First-principles data

BN (space group F-43m), Mg on B's site, charge +1, 2 unpaired electrons; r2SCAN meta-GGA (remark: rough, as its spin state depends on the k-points); nearest-neighbor Mg–N distance 1.82 angstrom; distance from Mg to each of its 2nd to 4th closest N neighbours 1.84 angstrom
wurtzite AlN, Mg_i defect, defect charge of +2; HSE06 hybrid DFT; shortest Mg–N distance around Mg (×3) 2.00 angstrom; Mg–N bond-stretching stiffness for each of the 3 N atoms closest to Mg 6.5 eV/Å²; shortest Mg–Al distance around Mg (×3) 2.27 angstrom; Mg–Al bond-stretching stiffness for each of the 3 Al atoms closest to Mg 10.7 eV/Å²; d(Mg–N) for the 4th–6th nearest N atoms 2.29 angstrom; radial spring constant between magnesium and the 4th to 6th closest nitrogen atoms -0.6 eV/Å²